gas-phase dissociation Ta(O)Me2⁻ → Ta(O)Me + CH3⁻ by ωB97M-V//ωB97X-D3(BJ) (remark: not checked against measurements; spin-contaminated) => D(0 K) 4.38 eV